According to r2SCAN ΔSCF, an O atom (neighbours Zn at 2.02 Å (which has 4 O), In at 2.10 Å (5 O), In at 2.14 Å (4 O), In at 2.19 Å (6 O)) in amorphous In-Zn mixed oxide with a molar In-to-Zn ratio of 2:1 (melt-quench model no. 6, without defects) (remark: not checked against measurements; a learned potential made the glass) has an O 1s core-level shift (CLS) from the mean O binding energy in the pristine film of 0.47 eV.
At the r2SCAN ΔSCF on HSE06 geometries level, an O atom (bonded to 1 Si at 1.59 Å and 1 Hf at 2.01 Å with an angle of 160°; 0.1 Å into the amorphous HfO2 from the SiO2/HfO2 interface nearest the channel's lower face) in a stack of HfO2/SiO2 on Si0.5Ge0.5(001) strained to Si (remark: atoms' shifts narrowly missed their lab check; one small model of the interface; the alloy is an ordered stand-in; includes this model's interface dipole) shows an O 1s core-level shift relative to the mean binding energy inside the amorphous SiO2 on the channel's top face of -1.03 eV.
At the HSE06 ΔSCF on r2SCAN geometries level, an O atom (neighbours Ga at 1.81 Å (which has 4 O), Zn at 1.87 Å (4 O), Zn at 2.07 Å (5 O); 2.63 Å from the defect) at an O vacancy (charge +2; the missing O was bonded to 2 Ga and 2 Zn; nearest metals Ga at 2.2 Å, Zn at 2.4 Å, Zn at 2.5 Å, Ga at 2.6 Å and Ga at 3.2 Å) in amorphous Ga-Zn oxide (Ga:Zn = 1:1) (remark: not checked against measurements; a learned potential made the glass; without the cell's charged background, about 0.2 eV higher per unit of positive charge) shows an O 1s core-level shift (CLS) from the mean O binding energy in the pristine film of -0.30 eV.
According to r2SCAN ΔSCF on HSE06+D3(BJ) geometries, an O atom (bonded to 2 Hf at 1.89 to 2.07 Å with an angle of 144°; 0.0 Å from the defect's centre; 2.0 Å into the amorphous HfO2 from the interface) at an O dangling bond (backed by one Hf) (charge -1; 2.0 Å into the amorphous HfO2 from the interface) in a stack of amorphous HfO2 on monolayer WS2 (remark: atoms' shifts narrowly missed their lab check; one small model of the interface) has an O 1s XPS peak shift toward higher binding energy from the average position inside the amorphous HfO2 before the defect is introduced of -1.39 eV.
According to PBEsol ΔSCF on r2SCAN geometries, an O atom (bonded to 3 Hf at 2.01 to 2.15 Å; 2.7 Å from the defect's centre; 4.3 Å into the monoclinic HfO2(010) from the electrode's outer plane) at N on O's site (2.1 Å into the monoclinic HfO2(010) from the electrode's outer plane) in a stack of monoclinic HfO2(010) between TiN(001) electrodes with 3.7 more O per nm² (remark: atoms' shifts narrowly missed their lab check; one small model of the interface) has an O 1s core-level shift relative to the same atom in the defect-free structure of -0.16 eV, an O 1s initial-state shift referenced to the same atom without the defect of -0.08 eV and a final-state contribution to the O 1s core-level shift relative to the same atom without the defect of -0.08 eV.
At the PBEsol ΔSCF on HSE06 geometries level, an O atom (bonded to 2 Si at 1.60 to 1.62 Å with an angle of 146°; 3.3 Å from the defect's centre; 4.3 Å into the amorphous SiO2 from the other interface) at interstitial H (charge -1; 5.1 Å into the amorphous SiO2 from the interface) in a stack of SiO2/Si(001) under 1.5% biaxial compressive strain (remark: atoms' shifts narrowly missed their lab check; one small model of the interface) shows an O 1s XPS peak shift toward higher binding energy from the average position inside the amorphous SiO2 before the defect is introduced of -1.09 eV, an initial-state component of the O 1s binding-energy shift, referenced to the average peak position inside the pristine a-SiO2 of -0.89 eV and a ΔBE(O 1s), final-state component, w.r.t. avg. BE inside defect-free a-SiO2 of -0.20 eV.
At the LAK ΔSCF on r2SCAN geometries level, an O atom (of a hydroxyl; neighbours Zn at 2.04 Å (which has 4 O), Zn at 2.12 Å (4 O), In at 2.36 Å (5 O); H at 0.974 Å; 0.97 Å from the defect) at interstitial H (charge -1; as a hydroxyl; nearest metals Zn at 2.3 Å, Zn at 2.5 Å, In at 2.8 Å, Zn at 3.3 Å and In at 3.3 Å) in amorphous In-Zn oxide (In:Zn = 1:1) (remark: a learned potential made the glass; it may ionize in a larger cell; metals trap two of the electrons, and in HSE06 such forms are almost never as stable as charge +1; without the cell's charged background, about 0.2 eV higher per unit of positive charge) shows an O 1s core-level shift (CLS) from the mean O binding energy in the pristine film of 1.60 eV.
At the r2SCAN ΔSCF level, an O atom (of a hydroxyl; neighbours Ga at 1.89 Å (which has 4 O), Zn at 2.02 Å (4 O), Zn at 2.20 Å (5 O); H at 1.007 Å; 1.01 Å from the defect) at interstitial H (charge +1; as a hydroxyl; nearest metals Ga at 2.4 Å, Zn at 2.5 Å, Zn at 2.5 Å, Ga at 2.6 Å and Ga at 2.8 Å) in amorphous Ga-Zn mixed oxide with a molar Ga-to-Zn ratio of 5:1 (remark: a learned potential made the glass; without the cell's charged background, about 0.2 eV higher per unit of positive charge) shows an O 1s core-level shift (CLS) from the mean O binding energy in the pristine film of 1.20 eV.
According to LAK ΔSCF on r2SCAN geometries, an O atom (neighbours Ga at 1.80 Å (which has 4 O), Ga at 1.83 Å (4 O), Zn at 2.14 Å (3 O); 3.13 Å from the defect) at interstitial H (charge -1; as H on metal; nearest metals Zn at 1.6 Å, Zn at 1.8 Å, Zn at 3.1 Å, Zn at 3.2 Å and Ga at 3.3 Å) in amorphous Ga-Zn oxide (Ga:Zn = 1:5) (remark: not checked against measurements; a learned potential made the glass; usually not the lowest form at this charge; without the cell's charged background, about 0.2 eV higher per unit of positive charge) has an O 1s core-level shift (CLS) from the mean O binding energy in the pristine film of 0.11 eV.
According to HSE06 ΔSCF on r2SCAN geometries, an O atom (neighbours Ga at 1.81 Å (which has 4 O), Ga at 1.86 Å (4 O), In at 2.12 Å (6 O); 2.06 Å from the defect) at an O vacancy (charge +2; the missing O was bonded to 1 In and 2 Ga; nearest metals Ga at 2.3 Å, Ga at 2.4 Å, In at 2.6 Å, Zn at 2.8 Å and Ga at 3.1 Å) in a-InGaZnO (In:Ga:Zn = 2:3:1) (remark: not checked against measurements; a learned potential made the glass; includes a lasting rearrangement of the glass; without the cell's charged background, about 0.2 eV higher per unit of positive charge) has an O 1s core-level shift (CLS) from the mean O binding energy in the pristine film of 0.60 eV.
According to r2SCAN ΔSCF on HSE06 geometries, an O atom (bonded to 2 Si at 1.70 to 1.73 Å and 1 Zr at 2.27 Å; 3.7 Å from the defect's centre; 0.1 Å into the amorphous Hf0.5Zr0.5O2 from the interface) at an O vacancy (charge +2; 3.1 Å into the amorphous SiO2 from the interface) in a stack of all-amorphous Hf0.5Zr0.5O2-on-SiO2 stack (remark: atoms' shifts narrowly missed their lab check; one small model of the interface; includes a wider rearrangement of the stack) has an O 1s XPS peak shift toward higher binding energy from the average position inside the amorphous Hf0.5Zr0.5O2 before the defect is introduced of 2.70 eV.
According to HSE06 ΔSCF on r2SCAN+rVV10 geometries, a surface O atom (bonded to H and 2 La; accepting an H bond from O; 0.2 Å above the adsorbate-free surface's top heavy atom) beside intact adsorbed HCOOH on hydroxyl-terminated hexagonal La2O3(0001) with a surface OH density of 10.0 nm⁻² (coverage = 0.83/nm2) (remark: its lab check passed, but had no case like this; one of several forms of this termination; the surface is metastable, as it has a lower form; the substrate's O line converged slowly; at best metastable, as a reacted form is lower; a bond of the surface opens; a little less sure, as it converged slowly) has a binding energy offset of the oxygen 1s photoemission peak from the substrate's own peak of 2.52 eV.